r²SCAN+rVV10 predicts that a surface Ta atom (bonded to H and 10 Ta, and to C and N of the adsorbate; 0.1 Å above the adsorbate-free surface's top heavy atom) beside reacted SiMe2(NMe2)2 (split into C4H12NSi (on Ta), C2H5N (on Ta) and H (on Ta)) on bare Ta(110) (coverage 0.81 per nm²) (remark: other products may be lower) has a d_Ta-H of 2.17 Å, a shortest Ta–Ta bond of 2.80 Å, a d_max(Ta–Ta) of 3.43 Å, a distance from surface Ta to the bonded C atom of the adsorbate of 2.21 Å and a distance from surface Ta to the bonded N atom of the adsorbate of 2.57 Å.